First-principles data

DFT-HSE06 predicts that marcasite-type RuN$_{2}$ (+3% uniaxial strain along [001]) has a calculated E$_{gap}$ of 0.0 eV.